* Cu2CdGeSeTe3 (Cm), (010) surface, 4.3 Å film: r2SCAN theoretical energy gap 1.2 eV
* TaHfSe2Te2 (No. 8), ultrathin sheet, 3-layer: HSE03 theoretical energy gap 0.0 eV
* SnZrSe4 (No. 12), ultrathin sheet, 2-layer: WC theoretical energy gap 0.0 eV
* hexagonal BaBr2(10-10) surface (No. 189), thickness t = 14.6 Å: GW (G0W0 from r2SCAN) theoretical energy gap 6.5 eV
* VZrSe4 (No. 10): LDA theoretical energy gap 0.0 eV
* GaAlAgPd6 (No. 42): HSE06 theoretical energy gap 0.0 eV
* CuNiTe, thin film exposing the (001) face, about 12 Å thick, orientation given in the ordered crystal's axes, with iron in place of the outermost copper: PBEsol+DMFT theoretical energy gap 0.0 eV
* BiSnIn(100) surface (No. 107), thickness t = 5.4 Å: r2SCAN theoretical energy gap 0.0 eV